First-principles data

Q: What does r2SCAN on r2SCAN+rVV10 geometries give for a C atom (in C9H17N2O3Zr; bonded to H, 2 C and Zr; C-C 1.38 to 1.42 Å, C-Zr 2.53 Å) of the adsorbed product of the step O-Zr(C5H5)(NMe2)2* + O3 → O-Zr(NMe2)2(C5H5O3)* (earlier: ZrCp(NMe2)3 binds at O-H and loses NMe2 as HNMe2) on (101)-oriented α-cristobalite SiO2 with a single-silanol surface concentration of 4.9 × 10¹⁴ cm⁻² (coverage 0.61 per nm²) (remark: the product may have lower forms)?
A: The Bader charge of C (ground state) is -0.21 e.

Task: estimate the PBEsol ΔSCF on r2SCAN+rVV10 geometries result for a surface Co atom (bonded to 9 Co, and to Cl of the adsorbate; 0.1 Å above the adsorbate-free surface's top heavy atom; one of 6 alike) beside the adsorbed product of the step SiH2Cl* → SiH2* + Cl* (earlier: SiH2Cl2 dissociates at its bond to Cl) on bare Co(0001) (coverage 1.19 per nm²) (remark: its lab check passed, but had no case like this; its calibration, in a metal, may not carry over; the product may have lower forms; about the mean of a spin-split line).
Answer: core-level Co 2p3/2 binding energy (from the Fermi level, calibrated to one measured line) 778.17 eV